LAK on r2SCAN geometries predicts that the metal with the most spin at an O vacancy holding two H (charge +1; with a neutral H atom or a hole on O) in amorphous InGaZnO4 (remark: not checked against measurements; a learned potential made the glass; the isotropic part lacks core polarization; such forms are almost never the stable ones; some sites aren't minima in HSE06; most sites ionize in HSE06) has an isotropic ⁶⁷Zn hyperfine coupling (mean over 5 sites where that is Zn) of -63.0 MHz, an isotropic ⁶⁷Zn hyperfine coupling (lowest of 5 sites where that is Zn) of -88.0 MHz, an isotropic ⁶⁷Zn hyperfine coupling (highest of 5 sites where that is Zn) of -50.0 MHz and a scatter (1σ) of the isotropic ⁶⁷Zn hyperfine coupling (over 5 sites where that is Zn) of 15 MHz.
HSE06 on r2SCAN geometries predicts that a Zn atom (neighbours O at 1.94, 2.00, 2.02 and 2.03 Å; nearest metal Zn at 2.78 Å; 4.99 Å from the defect) at an O vacancy holding one H (charge 0; as H on metal; the missing O was bonded to 1 Ga and 3 Zn; nearest metals Ga at 1.9 Å, Zn at 2.4 Å, Zn at 2.6 Å, Ga at 2.8 Å and Zn at 2.9 Å) in amorphous gallium zinc oxide with an atomic Ga:Zn ratio of 1:1 (remark: not checked against measurements; a learned potential made the glass; the isotropic part lacks core polarization; this form is never the stable one in HSE06) has a ⁶⁷Zn isotropic hyperfine parameter A_iso of -3.7 MHz, a smallest-magnitude ⁶⁷Zn A-tensor principal component of 0.0 MHz, an intermediate-magnitude principal component of the zinc-67 hyperfine interaction of -4.5 MHz and a ⁶⁷Zn hyperfine tensor eigenvalue of greatest magnitude of -6.5 MHz.
r2SCAN meta-GGA gives a Zn atom (neighbours O at 1.93, 1.95, 1.99 and 2.01 Å; nearest metal Zn at 2.86 Å; 4.47 Å from the defect) at an O vacancy holding two H (charge +1; as two H on metals; the missing O was bonded to 2 Ga and 1 Zn; nearest metals Zn at 1.8 Å, Ga at 1.9 Å, Ga at 2.2 Å, Ga at 3.0 Å and Ga at 3.3 Å) in amorphous gallium zinc oxide with an atomic Ga:Zn ratio of 2:1 (remark: a learned potential made the glass; the structure isn't a minimum in HSE06; the isotropic part lacks core polarization; this form is never the stable one in HSE06) a ⁶⁷Zn isotropic hyperfine parameter A_iso of -5.6 MHz, a smallest-magnitude ⁶⁷Zn A-tensor principal component of -2.2 MHz, an intermediate-magnitude principal component of the zinc-67 hyperfine interaction of -6.2 MHz and a ⁶⁷Zn hyperfine tensor eigenvalue of greatest magnitude of -8.5 MHz.
r2SCAN meta-GGA predicts that a Zn atom (neighbours O at 1.95, 1.97, 2.10, 2.11 and 2.48 Å; nearest metal Zn at 2.85 Å; 4.31 Å from the defect) at interstitial H (charge 0; as H on metal; nearest metals Zn at 1.7 Å, In at 2.0 Å, Zn at 2.7 Å, In at 2.8 Å and Zn at 3.2 Å) in amorphous In-Ga-Zn-O (In:Ga:Zn = 1:1:4) (remark: a learned potential made the glass; the structure isn't a minimum in HSE06; the isotropic part lacks core polarization; this form is never the stable one in HSE06) has a ⁶⁷Zn isotropic hyperfine parameter A_iso of -14.9 MHz, a smallest-magnitude ⁶⁷Zn A-tensor principal component of -12.1 MHz, an intermediate-magnitude principal component of the zinc-67 hyperfine interaction of -13.5 MHz and a ⁶⁷Zn hyperfine tensor eigenvalue of greatest magnitude of -19.0 MHz.